Simulation summary

| compound | symmetry | system | method | remark | defect formation enthalpy ΔH_f [eV] |
|---|---|---|---|---|---|
| InGa₃N₄ | No. 156 | neutral N monovacancy (site 1 of 4), 32-atom cell, from the pure elements | DFT-LDA | doubtful: it includes the strain energy of another functional's geometry | 3.85 |
| HfTiN | No. 31 | neutral N self-interstitial, 24-atom cell, from the pure elements | MACE-MPA-0 (machine-learned potential) | - | -3.12 |
| Hf₂W₂C₃ | No. 166 | neutral Hf monovacancy, 28-atom cell, from the pure elements | SevenNet-0 (machine-learned potential) | - | 3.50 |
| Zr₂InC MAX phase | - | neutral Zr self-interstitial, 32-atom cell, from the pure elements | GGA-PBEsol | - | 3.79 |
| Al₃InP₂Sb₂ | No. 1 | neutral In on the Al site (site 1 of 3), 32-atom cell, from the pure elements | MACE-MPA-0 (machine-learned potential) | - | 0.55 |
| thorium oxysulfide | No. 129 | neutral O monovacancy, 24-atom cell, from the pure elements | GGA-PBEsol | - | 5.90 |
| In₄PAs₂Sb | No. 160 | neutral P on the Sb site, 32-atom cell, from the pure elements | rSCAN | doubtful: it includes the strain energy of another functional's geometry | -0.45 |
| WMoSe3Te | P3m1 | neutral Se-on-Te antisite, 24-atom cell, from the pure elements | r2SCAN+D3(BJ) | - | -0.84 |
| SnGeO₄ | No. 65 | neutral Ge on the Sn site, 24-atom cell, from the pure elements | DFT-LDA | doubtful: it includes the strain energy of another functional's geometry | 0.02 |
| ZrTiN₂ | No. 166 | neutral N monovacancy (next to 3 Ti and 3 Zr), 32-atom cell, from the pure elements | optB88-vdW | doubtful: it includes the strain energy of another functional's geometry | 3.35 |
| PbSbO2Br | I4mm | neutral Sb vacancy, 25-atom cell, from the pure elements | SevenNet-l3i5 (machine-learned potential) | - | 3.62 |
| In2Al2P3As | Cm | neutral In vacancy (site 2 of 2), under +0.5% of biaxial strain in the (001) plane (on the ordered crystal's own axes), 48-atom cell, from the pure elements | GGA-PBE | doubtful: it includes the strain energy of another functional's geometry | 3.91 |
| ZrSnTe₄ | No. 10 | neutral Sn on the Te site (next to 2 Sn and 1 Zr), 24-atom cell, from the pure elements | PBE+D3(BJ) | - | 0.29 |
| GeSi5 | Imm2 | neutral Si vacancy (next to 4 Si), 30-atom cell, Si-rich | r²SCAN | doubtful: it includes the strain energy of another functional's geometry | 4.17 |
| ScCu₃In₂O₆ | No. 12 | neutral H interstitial, 36-atom cell, from the pure elements | GGA-PBEsol | - | 0.69 |
| Mg₃Zn₃Se₅O | No. 146 | neutral Se monovacancy (site 2 of 3), 24-atom cell, from the pure elements | PBE+D3 | doubtful: it includes the strain energy of another functional's geometry | 3.19 |
| InGaAsSb | No. 160 | neutral In monovacancy, 28-atom cell, from the pure elements | SevenNet-l3i5+D3(BJ) (machine-learned potential) | - | 1.56 |
| Sb₂SSeTe | No. 160 | neutral Se monovacancy, 35-atom cell, from the pure elements | PET-OMat-S+D3(BJ) (machine-learned potential) | - | 1.74 |
| SiGe | No. 156 | neutral Si on the Ge site (next to 3 Ge and 1 Si), 32-atom cell, Ge-rich | GGA-PBEsol | - | -0.08 |
| IrPt3Al6 | P3m1 | neutral Pt vacancy (site 1 of 3), 30-atom cell, from the pure elements | PET-OMAD-S (machine-learned potential) | - | 3.09 |
| hexagonal La2O3 | P-3m1 | neutral O vacancy (4-fold site), under +1.5% of biaxial strain in the (0001) plane, 30-atom cell, La-rich | GGA-PBEsol | - | 0.85 |
| Al₂PAs | No. 166 | neutral P on the Al site, 52-atom cell, from the pure elements | MACE-MPA-0 (machine-learned potential) | - | 1.22 |
| nickeline (nickel arsenide) | No. 194 | neutral Ni on the As site, 32-atom cell, As-rich | r²SCAN | doubtful: it includes the strain energy of another functional's geometry | 1.84 |
| β-indium(I) chloride | - | neutral F interstitial, 24-atom cell, Cl-rich | DFT-LDA | - | -2.80 |